Relaxed structures from a DFT study of an O vacancy near the interface of Al2O3 on As-terminated In0.5Ga0.5As(001)

They can include metastable forms and reference structures, such as a clean host or a free molecule. Learned potentials proposed many of the starting structures, and made any amorphous part.

A periodic cell (Al58As56Ga24H4In24O80), relaxed in HSE06:
246
Lattice="11.849 0 0 0 11.7451 0 -0.5169 -0.4714 31.2563" pbc="T T T"
As 0.453 0.888 0.203
As 4.117 4.683 0.195
As 8.071 7.776 0.162
As 7.974 2.078 0.27
As 10.568 4.86 0.29
As 0.607 6.489 0.286
H 5.205 5.718 0.448
As 9.527 9.716 0.601
In 5.381 8.596 0.98
Ga 2.376 0.161 1.507
In 5.666 2.95 1.645
Ga 8.363 -0.026 1.726
In 11.503 2.862 1.652
Ga 8.942 5.978 1.745
In 11.622 8.555 1.74
Ga 2.46 5.695 1.787
As 6.924 10.066 2.912
As 3.986 1.427 3.001
As 7.323 4.451 3.034
As 4.006 7.271 2.97
As 1.398 10.147 3.03
As 9.905 1.361 3.135
As 1.275 4.159 3.263
As 10.046 7.326 3.419
In 5.605 5.824 4.503
In 5.544 11.623 4.499
In 11.571 11.605 4.515
Ga 8.555 2.854 4.571
Ga 2.717 8.688 4.559
Ga 8.461 8.809 4.567
Ga 2.738 2.815 4.667
In 11.599 5.702 4.736
As 7.161 1.358 5.996
As 7.176 7.269 6.044
As 9.935 10.199 6.025
As 1.322 1.307 6.051
As 4.099 4.321 6.067
As 9.924 4.258 6.114
As 1.35 7.254 6.086
As 4.026 10.174 6.065
Ga 8.59 -0.068 7.486
In 11.58 2.79 7.537
Ga 2.703 5.769 7.535
Ga 8.562 5.789 7.527
In 11.534 8.706 7.522
In 5.645 2.818 7.557
In 5.627 8.727 7.566
Ga 2.664 11.611 7.563
As 4.056 1.336 9.031
As 9.969 1.339 9
As 1.326 4.294 8.992
As 7.227 4.31 9.027
As 4.054 7.213 9.021
As 9.952 7.229 9.015
As 1.297 10.146 9.031
As 7.26 10.202 9.002
In 5.685 -0.103 10.526
In 11.568 -0.111 10.502
Ga 2.695 2.832 10.478
Ga 8.635 2.837 10.458
In 11.547 5.731 10.479
In 5.619 5.756 10.529
Ga 2.677 8.651 10.491
Ga 8.61 8.729 10.5
As 1.308 1.402 11.948
As 4.113 10.082 11.931
As 7.291 1.418 11.975
As 10.008 4.224 11.988
As 4.058 4.251 12.019
As 1.288 7.182 11.962
As 7.229 7.239 11.965
As 10.007 10.172 12.003
Ga 2.735 -0.128 13.269
Ga 8.691 -0.013 13.446
Ga 8.594 5.719 13.366
In 5.73 2.85 13.528
Ga 2.611 5.685 13.453
In 5.678 8.665 13.545
In 11.595 8.667 13.48
In 11.615 2.816 13.562
As 4.089 1.258 14.785
As 9.916 7.134 14.85
As 1.38 10.258 14.785
As 3.964 7.128 14.905
As 7.34 10.276 14.865
As 7.269 4.419 15.039
As 10.081 1.345 15.11
As 1.327 4.257 15.118
Ga 8.721 8.779 16.28
Ga 2.812 8.873 16.251
In 5.574 -0.199 16.371
Ga 2.737 2.543 16.414
Ga 8.659 2.921 16.457
In 11.473 5.791 16.477
In -0.119 -0.218 16.585
In 5.478 5.739 16.556
As 0.693 7.996 17.464
As 6.542 7.975 17.535
H 8.414 0.305 17.721
As 4.536 3.534 17.748
As 2.094 0.578 17.783
As 7.306 1.343 17.782
As 10.588 9.482 17.87
As 4.633 9.595 17.86
As 10.007 4.487 18.283
H 1.011 7.706 18.917
Al 3.036 3.956 19.492
O 9.625 -0.234 19.779
O 1.437 4.665 19.835
Al -0.135 3.745 19.929
O 6.903 5.904 19.879
Al 6.931 7.835 19.941
O 0.034 1.955 20.033
Al 8.661 5.702 20.015
Al 1.603 1.034 20.111
Al 7.515 1.718 20.216
O 6.964 9.606 20.237
O 4.561 0.32 20.359
O 8.811 7.477 20.428
Al 10.439 1.039 20.549
O 9.176 2.324 20.57
O 3.856 5.152 20.622
Al 8.373 10.65 20.552
O 2.796 2.478 20.674
O 6.14 2.76 20.743
Al 5.676 10.816 20.717
Al 4.54 1.933 20.797
Al 5.506 5.743 20.938
O 7.175 0.151 20.999
Al 2.164 5.824 21.132
O 5.473 7.507 21.152
O 1.197 -0.15 21.32
O 2.659 7.499 21.507
O 8.774 4.937 21.641
O 11.19 3.865 21.66
O 0.435 6.36 21.735
Al 9.894 8.224 21.687
O -0.251 8.864 21.904
O 9.191 9.854 21.905
Al 9.389 3.311 22.066
Al 4.164 8.305 22.092
O 4.776 10.019 22.099
O 10.558 0.709 22.325
Al 0.713 10.374 22.415
O 4.46 2.61 22.534
Al 6.228 3.292 22.493
O 6.282 5.097 22.453
Al 1.114 7.825 22.515
O 2.053 4.742 22.584
O 7.852 2.534 22.694
Al 0.25 4.943 22.743
Al 2.775 3.173 22.788
Al 7.974 5.868 22.967
O 9.332 7.138 23.006
O 1.983 9.376 23.126
O 1.3 2.406 23.339
Al 9.795 10.821 23.259
Al -0.368 1.806 23.379
O 10.17 2.968 23.724
Al 4.836 10.938 23.669
O 5.946 0.704 23.769
O 4.133 7.708 23.797
O -0.38 10.693 23.87
O 8.518 -0.016 24.04
Al 7.527 1.446 24.048
O 3.593 0.456 24.221
O 1.224 7.326 24.248
O 6.165 3.101 24.343
O 7.154 7.034 24.261
O 8.367 4.829 24.443
O -0.346 5.141 24.435
Al 4.699 1.886 24.476
O 6.16 9.986 24.468
Al 8.887 7.694 24.638
O 9.097 9.418 24.553
O 3.294 3.239 24.658
Al 2.61 8.556 24.685
Al 5.455 7.152 24.811
O 0.082 1.329 25.032
Al 10.011 4.242 24.963
O 3.823 9.931 24.98
Al 7.756 10.421 24.995
Al 6.715 4.575 25.136
Al 1.615 2.331 25.251
O 5.157 5.444 25.285
Al -0.024 -0.35 25.451
Al 0.802 6.111 25.495
Al 3.084 -0.349 25.8
O 7.987 1.606 25.842
Al 3.63 4.579 25.836
O 9.749 7.012 25.943
O 2.499 5.864 26.011
O 1.434 10.652 26.037
Al 5.366 9.807 26.11
O 5.031 1.837 26.281
O 1.089 3.623 26.281
O 5.423 8.039 26.346
O 2.517 1.251 26.368
O 9.928 3.397 26.503
O 2.303 8.366 26.463
O 10.472 0.022 26.571
O 7.188 10.226 26.649
Al 9.609 1.621 26.664
Al 6.631 2.244 26.795
O 6.852 4.013 26.769
O 4.402 10.971 27.114
O 0.335 6.641 27.193
Al 10.413 7.702 27.398
O 3.644 3.781 27.455
O 11.302 9.247 27.456
Al 1.298 9.49 27.54
Al 3.602 1.964 27.58
Al 2.309 6.901 27.586
Al 1.221 3.626 28.01
Al 5.364 7.52 28.048
Al 10.834 10.862 28.104
O 8.662 8.38 28.205
O 4.008 6.431 28.276
Al 7.901 9.958 28.252
O 7.032 1.945 28.448
O 9.514 1.872 28.441
Al 9.808 3.652 28.39
Al 6.858 4.76 28.357
O 6.755 6.511 28.376
O 0.692 11.112 28.497
O -0.38 4.12 28.647
O 1.948 2.151 28.711
O 1.862 5.241 28.69
O 8.543 4.824 28.77
O 2.031 8.329 28.848
O 4.924 9.02 28.85
O 9.221 11.063 28.764
O 4.598 1.274 28.882
O 10.326 6.712 28.876
Al 4.995 11.108 28.86
Al 3.749 4.794 28.992
Al 0.041 5.837 29.009
Al 8.509 6.783 29.126
O 6.782 11.079 29.079
Al 8.141 0.747 29.271
O 5.535 4.036 29.256
Al 1.462 0.618 29.582
Al 5.789 2.285 29.712
Al 3.417 8.837 29.905
H 9.448 9.494 30.443
As 3.288 11.098 30.665

A periodic cell (Al58As56Ga24H4In24O81), relaxed in r2SCAN:
247
Lattice="11.849 0 0 0 11.7451 0 -0.5169 -0.4714 31.2563" pbc="T T T"
As 0.886 0.77 0.175
As 8.019 2.088 0.203
As 4.23 4.852 0.221
As 0.792 6.733 0.355
As 8.03 7.866 0.422
H 5.347 5.857 0.456
As 3.451 9.473 0.645
As 10.782 5.084 0.704
As 9.624 9.764 0.71
In 0.039 2.771 1.585
Ga 2.633 11.571 1.604
Ga 8.533 0.099 1.74
In 5.703 3.079 1.664
In 5.719 8.883 1.676
Ga 2.639 5.875 1.852
In 11.777 8.644 1.919
Ga 8.944 6.103 2.002
As 4.116 1.404 3.001
As 10.098 1.479 3.12
As 7.402 4.473 3.141
As 4.176 7.29 3.23
As 1.453 4.245 3.266
As 1.397 10.25 3.332
As 7.27 10.304 3.253
As 10.158 7.431 3.586
Ga 8.72 2.912 4.612
In 5.647 0.035 4.665
In 11.593 -0.023 4.697
Ga 2.854 2.821 4.661
In 5.723 5.806 4.708
Ga 2.808 8.752 4.705
In 11.732 5.724 4.786
Ga 8.647 8.873 4.822
As 1.439 1.394 6.134
As 7.33 1.457 6.101
As 4.173 4.285 6.167
As 10.044 4.313 6.181
As 1.46 7.272 6.178
As 7.292 7.312 6.181
As 4.14 10.247 6.167
As 10.05 10.288 6.239
Ga 2.768 -0.069 7.637
Ga 8.669 0.004 7.63
In 11.69 2.853 7.619
Ga 2.799 5.78 7.608
Ga 8.68 5.833 7.616
In 11.67 8.736 7.633
In 5.765 2.86 7.665
In 5.719 8.781 7.666
As 4.152 1.379 9.112
As 10.07 1.41 9.085
As 1.423 4.342 9.079
As 7.337 4.37 9.109
As 4.136 7.244 9.077
As 10.048 7.276 9.095
As 1.417 10.204 9.106
As 7.34 10.256 9.101
Ga 2.784 2.87 10.541
Ga 8.724 2.888 10.529
In 11.625 5.765 10.549
Ga 2.768 8.682 10.543
In 5.754 -0.067 10.617
In 11.653 -0.073 10.56
In 5.703 5.804 10.591
Ga 8.694 8.773 10.566
As 1.388 1.44 11.993
As 7.375 1.465 12.022
As 1.367 7.226 11.999
As 7.313 7.287 12.015
As 4.183 10.103 11.989
As 4.131 4.297 12.065
As 10.079 4.268 12.051
As 10.082 10.216 12.051
Ga 2.789 -0.112 13.297
Ga 8.659 5.761 13.409
Ga 8.759 0.028 13.483
Ga 2.67 5.726 13.477
In -0.19 8.692 13.511
In -0.171 2.838 13.602
In 5.799 2.89 13.562
In 5.753 8.697 13.598
As 4.143 1.282 14.773
As 1.432 10.283 14.807
As 4.005 7.17 14.921
As 9.975 7.177 14.882
As 7.42 10.315 14.895
As 10.124 1.378 15.139
As 1.391 4.294 15.126
As 7.325 4.465 15.055
Ga 8.787 8.816 16.32
Ga 2.851 8.898 16.278
In 5.622 -0.164 16.365
Ga 2.79 2.568 16.385
Ga 8.695 2.961 16.464
In 11.532 5.811 16.485
In -0.095 -0.207 16.594
In 5.502 5.758 16.554
As 0.766 7.998 17.5
As 6.59 7.989 17.501
H 8.405 0.364 17.729
As 2.125 0.602 17.731
As 4.568 3.559 17.715
As 7.299 1.405 17.757
As 10.656 9.491 17.928
As 4.689 9.63 17.868
As 10.009 4.494 18.229
H 1.096 7.713 18.951
Al 3.018 3.9 19.429
O 9.585 -0.262 19.703
O 1.416 4.622 19.748
Al -0.151 3.71 19.847
O 6.876 5.854 19.792
O -0.004 1.92 19.938
Al 8.633 5.672 19.942
Al 6.915 7.799 19.893
Al 1.582 1.016 20.033
Al 7.424 1.726 20.193
O 6.937 9.563 20.194
O 4.482 0.293 20.344
O 8.778 7.438 20.376
Al 10.388 1.028 20.456
O 9.115 2.305 20.479
Al 8.321 10.635 20.48
O 2.741 2.43 20.575
O 3.822 5.094 20.579
Al 5.6 10.757 20.589
O 6.025 2.748 20.716
Al 4.447 1.891 20.826
O 7.104 0.126 20.905
Al 5.475 5.696 20.853
Al 2.137 5.759 21.063
O 5.452 7.462 21.069
O 1.188 -0.169 21.245
O 2.647 7.433 21.442
O 11.143 3.826 21.571
O 8.742 4.933 21.576
O 0.393 6.337 21.6
Al 9.878 8.193 21.614
O -0.272 8.841 21.826
O 9.167 9.822 21.808
Al 9.328 3.293 21.963
Al 4.154 8.243 22.029
O 4.712 9.968 21.992
O 10.509 0.706 22.234
Al 0.712 10.342 22.322
O 6.243 5.096 22.383
Al 1.093 7.783 22.414
O 4.356 2.61 22.537
Al 6.144 3.308 22.456
O 1.94 4.649 22.513
O 7.771 2.53 22.581
Al 0.155 4.954 22.63
Al 2.679 3.137 22.917
Al 7.931 5.882 22.894
O 9.352 7.112 22.96
O 1.943 9.32 23.054
Al 9.767 10.8 23.143
Al 11.362 1.761 23.376
O 1.207 2.293 23.495
Al 4.772 10.916 23.544
O 10.073 2.947 23.619
O 5.886 0.692 23.686
O 4.134 7.652 23.741
O -0.389 10.736 23.746
O 8.476 -0.018 23.874
Al 7.471 1.431 23.93
O 3.535 0.454 24.125
O 7.137 7.079 24.147
O 1.244 7.198 24.107
O 6.129 3.101 24.301
O -0.394 5.097 24.332
O 6.125 9.946 24.31
Al 4.656 1.867 24.447
O 8.33 4.836 24.362
O 9.072 9.426 24.447
Al 8.845 7.705 24.573
Al 2.592 8.466 24.596
O 3.237 3.265 24.682
Al 9.957 4.233 24.839
Al 5.47 7.174 24.793
O 3.757 9.899 24.847
Al 7.713 10.435 24.853
Al 6.733 4.55 25.128
O -0.3 1.359 25.168
O 5.22 5.459 25.258
Al 1.443 2.372 25.363
Al 0.864 5.982 25.381
Al -0.149 11.321 25.378
Al 3.008 -0.36 25.673
O 7.972 1.569 25.698
Al 3.711 4.613 25.811
Al 5.315 9.825 25.948
O 1.342 10.658 25.938
O 2.544 5.853 25.954
O 9.52 7.014 25.984
O 5.021 1.835 26.239
O 2.441 1.251 26.306
Al 9.706 1.436 26.301
O 9.918 3.296 26.317
O 5.463 8.086 26.323
O 2.203 8.333 26.347
O 10.223 -0.317 26.358
O 0.962 3.696 26.358
O 7.102 10.389 26.491
Al 6.651 2.214 26.708
O 6.971 3.98 26.744
O 4.391 11.066 26.852
O 0.278 6.548 26.954
Al 10.613 7.369 27.276
O 3.804 3.816 27.389
O 11.135 9.074 27.415
Al 1.136 9.437 27.368
Al 3.535 2.046 27.519
Al 2.237 6.856 27.609
Al 10.584 10.703 27.969
O 9.572 1.585 28.14
Al 9.844 3.315 28.08
Al 1.115 3.81 28.128
Al 5.51 7.699 28.123
Al 7.467 10.182 28.18
O 4.085 6.582 28.269
O 0.4 11.126 28.328
O 7.061 2.037 28.395
Al 7.016 4.548 28.43
O 6.751 6.263 28.475
O 7.256 8.548 28.524
O 1.867 2.188 28.611
O 2.045 5.227 28.636
Al 4.684 11.212 28.62
O 11.274 4.095 28.739
O 1.818 8.4 28.697
O 8.992 10.908 28.723
O 9.775 6.838 28.836
O 4.689 9.233 28.784
O 4.474 1.329 28.872
O 8.736 4.387 28.913
Al 3.844 4.899 28.902
O 6.479 -0.396 28.975
O 2.908 11.059 29.141
Al 8.107 0.766 29.171
Al 1.504 0.489 29.272
O 5.573 3.981 29.28
Al 8.041 7.199 29.266
Al 3.072 9.289 29.573
Al 5.763 2.236 29.665
Al 10.265 5.287 29.68
H 9.46 9.447 30.506

A periodic cell (Al116As112Ga48H8In48O161, charge +2), relaxed in HSE06:
493
Lattice="11.849 11.7451 0 -11.849 11.7451 0 -0.5169 -0.4714 31.2563" pbc="T T T"
As 4.128 4.772 0.211
As -3.732 7.746 0.246
As 0.943 12.51 0.205
As 7.936 13.775 0.235
As 4.152 16.455 0.228
As 0.7 0.831 0.332
As -3.899 13.87 0.265
As -3.747 19.486 0.263
As -1.192 4.951 0.382
H 5.234 5.808 0.355
As -1.213 16.586 0.373
H 5.255 17.487 0.42
As 0.647 18.253 0.444
As 0.67 6.602 0.473
As 3.454 9.371 0.637
As -2.26 9.716 0.601
As 9.571 9.699 0.624
In -6.019 8.912 1.404
In 5.783 8.745 1.548
Ga -9.177 11.664 1.471
In -0.027 14.531 1.548
Ga 2.662 11.505 1.599
In -0.155 2.915 1.673
Ga -3.316 11.815 1.732
In 5.727 14.699 1.693
In -6.121 14.777 1.682
Ga 8.506 11.756 1.752
Ga 2.594 17.485 1.847
In -0.194 20.354 1.834
Ga 2.622 5.808 1.898
Ga -2.854 5.976 1.88
In -0.166 8.683 1.886
Ga -2.846 17.702 1.856
As -7.746 13.15 2.977
As 4.117 13.084 3.012
As 4.144 19.129 2.952
As -4.464 4.444 3.09
As -1.74 13.177 3.098
As 10.04 13.175 3.123
As -4.457 16.204 3.124
As 1.474 21.912 3.082
As 4.192 7.246 3.19
As -4.591 10.24 3.175
As 7.237 10.195 3.203
As 1.42 4.213 3.305
As 1.397 10.183 3.3
As 1.422 15.909 3.278
As -1.715 7.348 3.503
As -1.7 19.056 3.501
In 5.703 17.625 4.534
In -6.197 11.732 4.604
In 5.654 11.695 4.643
In 11.659 11.65 4.552
Ga -3.141 14.613 4.583
Ga 8.667 14.617 4.623
Ga 2.823 20.482 4.605
In 5.723 5.773 4.699
Ga 2.801 8.687 4.691
In -0.244 11.675 4.67
Ga -9.009 14.536 4.686
Ga 2.864 14.525 4.671
In -0.14 5.72 4.79
Ga -3.198 8.813 4.768
Ga 8.662 8.792 4.759
In -0.116 17.429 4.77
As -4.587 7.281 6.119
As -7.717 10.217 6.101
As 4.13 10.197 6.146
As 10.095 10.243 6.131
As -10.429 13.063 6.088
As -4.532 13.148 6.061
As 1.436 13.092 6.12
As 7.303 13.139 6.084
As 4.201 16.082 6.065
As 1.478 19.002 6.105
As -1.825 4.284 6.156
As 4.18 4.256 6.16
As 1.449 7.233 6.182
As 7.3 7.269 6.16
As -1.802 10.243 6.193
As -1.809 16.021 6.154
In -0.174 2.805 7.576
Ga 2.793 5.742 7.617
Ga -3.195 5.799 7.597
In -0.188 8.713 7.62
In 5.724 8.74 7.641
In -6.139 8.754 7.622
Ga -9.086 11.63 7.624
Ga 2.767 11.637 7.637
Ga -3.183 11.701 7.608
Ga 8.701 11.694 7.581
In -6.08 14.558 7.643
In -0.164 14.564 7.597
In 5.75 14.612 7.599
Ga -3.164 17.536 7.613
Ga 2.809 17.516 7.573
In -0.167 20.454 7.581
As 1.423 16.065 9.04
As -4.529 4.331 9.089
As 1.402 4.287 9.057
As 4.142 7.219 9.068
As -1.814 7.251 9.07
As -10.438 10.158 9.088
As -4.524 10.214 9.075
As 1.407 10.169 9.102
As 7.354 10.214 9.061
As -7.698 13.09 9.091
As -1.781 13.122 9.063
As 4.157 13.125 9.071
As 10.072 13.117 9.059
As -4.517 16.068 9.095
As -1.78 19 9.064
As 4.14 18.976 9.055
In -0.193 -0.104 10.543
Ga 2.777 2.836 10.54
Ga -3.13 2.852 10.523
In -0.232 5.737 10.526
Ga 2.77 8.656 10.549
Ga -3.124 14.597 10.533
Ga 2.78 14.597 10.531
In -0.212 17.489 10.53
In -6.152 5.777 10.571
In 5.704 5.767 10.575
Ga -3.163 8.743 10.563
Ga 8.705 8.742 10.555
In -6.099 11.642 10.599
In -0.201 11.648 10.551
In 5.766 11.661 10.564
Ga 2.77 20.399 10.551
As 1.382 1.404 11.989
As -1.771 4.247 12.041
As 1.359 7.191 11.994
As -4.551 7.254 12.007
As -7.665 10.085 11.995
As 4.195 10.102 11.97
As -1.773 10.196 12.046
As 10.086 10.194 12.043
As -4.486 13.169 12.018
As 1.382 13.162 11.983
As 7.366 13.171 12.014
As -1.759 15.995 12.04
As 1.369 18.937 12.006
As -4.538 18.997 11.998
As 4.128 4.276 12.057
As 4.129 16.027 12.057
Ga -9.06 11.616 13.317
Ga 2.795 11.623 13.304
Ga -3.198 5.738 13.413
Ga -3.191 17.481 13.412
Ga 2.671 5.702 13.494
In -0.188 8.677 13.502
Ga -3.097 11.745 13.498
Ga 8.76 11.746 13.491
In 5.79 14.606 13.547
Ga 2.675 17.442 13.503
In -0.187 20.42 13.506
In -0.169 2.818 13.593
In -6.101 8.665 13.595
In 5.753 8.674 13.571
In -6.061 14.603 13.55
In -0.168 14.564 13.6
As -10.419 10.258 14.824
As 1.433 10.266 14.815
As -7.708 13.017 14.802
As 4.143 13.018 14.8
As -1.875 7.167 14.875
As 4.017 7.161 14.929
As -4.452 10.283 14.903
As 7.407 10.277 14.891
As -1.869 18.906 14.878
As 4.018 18.891 14.946
As -1.707 1.359 15.139
As 1.385 4.266 15.139
As -4.542 4.431 15.054
As -1.715 13.104 15.143
As 1.387 16.005 15.148
As -4.539 16.174 15.053
Ga -3.067 8.797 16.322
Ga 8.786 8.792 16.319
Ga -9 8.876 16.299
Ga 2.848 8.883 16.297
In -6.236 11.555 16.381
In 5.626 11.554 16.366
Ga -9.064 14.298 16.423
Ga 2.782 14.286 16.43
Ga -3.143 2.948 16.46
In -0.326 5.804 16.484
Ga -3.151 14.687 16.472
In -0.324 17.542 16.493
In 5.512 5.742 16.559
In -11.927 11.527 16.609
In -0.081 11.529 16.605
In 5.518 17.481 16.581
As -5.273 7.988 17.533
As 0.739 8.002 17.498
As 6.584 7.977 17.523
As 0.743 19.738 17.501
H -3.428 12.08 17.739
H 8.439 12.074 17.704
As 7.331 13.109 17.741
As -9.714 12.334 17.789
As 2.127 12.327 17.794
As -4.537 13.115 17.765
As -7.27 15.276 17.762
As 4.572 15.266 17.777
As -1.203 9.489 17.921
As -7.163 9.607 17.885
As 4.705 9.608 17.88
As -1.197 21.227 17.921
As -1.849 4.5 18.25
As -1.852 16.241 18.259
H 1.064 7.709 18.947
H 1.067 19.448 18.953
Al 3.014 3.924 19.451
Al 3.001 15.689 19.453
O 9.576 11.473 19.743
O 1.411 4.623 19.768
O -4.973 5.894 19.845
O -2.285 11.489 19.763
O 1.399 16.388 19.783
O -4.967 17.61 19.844
Al -0.16 3.7 19.859
Al -4.946 7.829 19.93
Al 6.918 7.805 19.918
Al -0.172 15.461 19.881
O -0.001 1.908 19.991
Al -3.214 5.704 19.977
O -0.019 13.672 19.983
Al -3.211 17.423 19.991
Al -10.274 12.741 20.099
Al 1.558 12.764 20.096
O 6.934 9.57 20.218
Al 7.465 13.447 20.165
Al -4.409 13.466 20.192
O -4.934 9.592 20.251
O 4.494 12.072 20.325
O -3.081 7.476 20.417
O -7.378 12.053 20.367
O -3.067 19.193 20.413
Al -1.459 1.008 20.497
O -2.716 2.296 20.514
Al 8.315 10.633 20.527
Al -3.548 10.657 20.549
Al -1.473 12.775 20.514
O -2.744 14.056 20.542
O 3.817 5.121 20.598
Al 5.597 10.779 20.587
O 3.815 16.894 20.584
Al -6.254 10.791 20.67
Al 4.508 13.687 20.747
O -9.109 14.22 20.709
O 2.744 14.233 20.693
O -5.781 14.507 20.736
O 6.108 14.506 20.7
Al -7.362 13.664 20.801
Al -6.376 5.728 20.893
Al 5.475 5.708 20.889
O 7.101 11.877 20.922
O -4.761 11.898 20.965
Al 2.127 5.803 21.062
O -6.41 7.49 21.122
O 5.452 7.47 21.099
Al 2.124 17.566 21.071
O -10.674 11.56 21.31
O 1.126 11.595 21.307
O 2.632 7.482 21.433
O 2.627 19.236 21.479
O -0.707 3.833 21.581
O -3.095 4.939 21.605
O 0.389 6.364 21.592
O -0.706 15.56 21.618
O -3.114 16.67 21.624
O 0.382 18.1 21.641
Al -2.009 8.241 21.665
Al -2.002 19.949 21.674
O -0.313 8.861 21.865
O 9.147 9.836 21.875
O -2.722 9.867 21.904
O -0.3 20.585 21.916
Al -2.509 3.292 21.992
Al 4.147 8.275 22.016
O 4.712 9.998 22.001
Al -2.534 15.032 22.035
Al -7.708 8.285 22.061
O -7.138 10.01 22.086
O -1.334 0.676 22.272
O -1.363 12.475 22.295
O -5.595 5.093 22.408
Al 1.074 7.811 22.41
Al 0.63 10.369 22.388
Al 6.195 15.041 22.446
O -5.62 16.836 22.431
Al 0.673 22.091 22.401
O 1.956 4.708 22.516
O -7.448 14.341 22.547
O 4.435 14.365 22.498
Al -5.695 15.041 22.487
O 1.99 16.476 22.517
Al 1.078 19.531 22.481
Al 0.16 4.971 22.614
O 7.806 14.264 22.638
Al 0.189 16.687 22.647
Al 2.686 3.137 22.686
O -4.083 14.279 22.676
Al 2.724 14.903 22.67
Al -3.906 5.878 22.917
Al -3.933 17.604 22.937
O -2.539 7.153 22.995
O -2.578 18.87 22.998
O -9.934 9.335 23.139
O 1.893 9.353 23.071
Al 9.758 10.81 23.212
Al -2.139 10.857 23.245
Al -0.428 1.776 23.335
O 1.253 2.338 23.322
Al -0.427 13.587 23.324
O 1.259 14.151 23.295
O -1.744 2.93 23.646
Al 4.783 10.935 23.561
O 4.106 7.685 23.728
Al -7.088 10.934 23.659
O -1.77 14.702 23.69
O -7.726 7.707 23.781
O -0.46 10.729 23.841
O 5.894 12.439 23.751
O -5.99 12.453 23.809
O -0.417 22.463 23.844
O 8.475 11.719 23.981
O -3.412 11.77 24.032
Al -4.416 13.219 24.044
Al 7.476 13.174 23.987
O 1.255 7.201 24.096
O 3.537 12.232 24.104
O -4.738 7.054 24.166
O -8.338 12.204 24.232
O 1.283 18.914 24.162
O -0.444 5.138 24.297
O 6.122 9.954 24.348
O 6.141 14.839 24.303
O -0.405 16.848 24.334
O -4.761 18.76 24.251
O -3.514 4.831 24.391
Al 4.644 13.652 24.407
O -5.752 14.848 24.359
O -3.544 16.564 24.411
O 9.059 9.404 24.522
O -5.772 9.984 24.465
Al -7.246 13.648 24.473
O 3.214 3.25 24.648
Al -3.064 7.737 24.594
Al -9.259 8.481 24.628
Al 2.575 8.514 24.563
O -2.851 9.459 24.551
O 3.255 15.032 24.607
Al -3.042 19.429 24.625
Al 5.392 7.145 24.793
Al -6.396 7.162 24.787
O 3.754 9.938 24.844
Al -1.886 4.206 24.859
Al 7.703 10.406 24.923
Al -1.9 15.995 24.901
O -8.105 9.933 24.988
Al -4.191 10.47 24.988
O -0.002 13.169 25.015
O -0.048 1.385 25.052
Al -5.135 4.552 25.105
Al -5.175 16.335 25.127
Al 1.531 2.38 25.204
Al 1.568 14.151 25.173
O 5.113 5.438 25.286
Al 0.855 5.943 25.318
O 5.186 17.195 25.268
Al -11.96 11.429 25.419
Al -0.112 11.485 25.395
Al 0.886 17.628 25.38
Al 3.026 11.437 25.659
Al 3.602 4.574 25.823
Al -8.863 11.414 25.793
O 7.919 13.31 25.797
O -3.979 13.384 25.841
Al 3.683 16.325 25.804
O 1.358 10.748 25.949
O 2.519 5.892 25.969
O -2.385 7.06 26.007
Al 5.31 9.811 25.965
O 2.588 17.633 26.017
O -2.262 18.708 25.962
O 0.984 3.778 26.138
Al -6.594 9.827 26.111
O -10.518 10.7 26.052
O 4.948 13.681 26.247
O 1.053 15.518 26.185
O -6.339 8.047 26.323
O 5.328 8.058 26.321
O 2.201 8.419 26.316
O 2.474 13.06 26.265
O -6.954 13.651 26.33
O -1.963 3.365 26.41
O -9.459 13.034 26.357
O 2.234 20.12 26.383
O 10.337 11.689 26.492
O -1.509 11.8 26.492
O -1.986 15.166 26.461
Al -2.295 1.576 26.565
O 7.106 10.225 26.566
O -4.795 10.371 26.649
Al -2.351 13.394 26.608
Al 6.575 13.969 26.735
O 6.868 15.717 26.73
Al -5.328 14.034 26.789
O -5.059 15.792 26.777
O 0.287 6.638 26.875
O 4.42 11.08 26.855
O 0.32 18.354 26.929
Al -1.21 7.519 27.161
O -7.605 10.988 27.154
Al -1.228 19.231 27.235
O -0.711 9.229 27.281
Al 1.149 9.552 27.34
O -0.64 20.926 27.382
Al 1.178 21.209 27.403
O 3.408 3.808 27.489
Al 2.157 6.971 27.479
Al 3.53 13.783 27.52
O 3.597 15.625 27.476
Al 2.141 18.637 27.502
Al -8.384 13.717 27.592
Al 1.139 3.8 27.888
Al 1.139 15.402 27.95
Al -5.851 7.777 28.015
Al -1.193 10.825 27.98
Al 10.636 10.763 28.015
Al 5.222 7.594 28.055
Al -2.092 3.612 28.246
Al 7.68 9.989 28.227
O -2.397 1.845 28.346
O 3.851 6.509 28.258
Al -4.2 10.092 28.287
Al -2.158 15.431 28.315
Al -5.008 4.539 28.387
O -5.183 6.251 28.421
O -4.116 8.37 28.409
O 8.357 8.43 28.378
O 0.483 11.115 28.374
O -2.513 13.656 28.383
O 6.945 13.774 28.43
Al -5.115 16.533 28.375
O -5.272 18.27 28.449
O -11.397 11.194 28.48
O -5.027 13.711 28.458
O 1.683 2.242 28.625
O -0.484 4.166 28.608
Al 4.753 11.174 28.613
O 1.88 13.879 28.58
O -0.477 15.81 28.644
O 3.81 18.432 28.635
O 1.669 5.376 28.688
O 1.777 8.434 28.653
O -6.862 9.06 28.694
O -2.774 11.054 28.719
O 9.053 11.06 28.719
O 1.71 17.01 28.684
O 1.826 20.112 28.717
O -3.311 4.738 28.801
O -1.617 6.827 28.773
O 4.714 9.141 28.781
O -3.404 16.611 28.769
O -1.531 18.452 28.812
Al -7.002 11.07 28.921
O 4.469 13.033 28.868
Al 3.611 4.891 28.993
O 6.556 11.167 28.971
O -7.539 12.956 29.018
Al 3.687 16.643 29.037
Al -3.458 6.699 29.096
O -5.232 11.22 29.133
Al -3.432 18.57 29.087
O 2.982 11.017 29.162
Al 8.016 12.503 29.2
Al -3.837 12.572 29.248
O -6.478 15.774 29.202
Al -0.145 5.783 29.328
Al 1.578 12.2 29.329
O 5.439 15.731 29.282
Al -0.094 17.444 29.305
Al -8.383 8.359 29.397
Al -10.879 12.596 29.429
Al 3.063 9.261 29.581
Al -6.257 14.028 29.729
Al 5.675 13.994 29.718
H -2.322 9.412 30.43
H 9.457 9.438 30.448
As -8.082 10.068 31.13
